{"formula": "Ag2CdSe2SiTe2", "sg": "C2", "xc": "HSE06", "calculated energy gap [eV]": 1.27}
{"formula": "CaGaLiN2", "sg": "P21/c", "xc": "r2SCANh", "calculated energy gap [eV]": 3.52}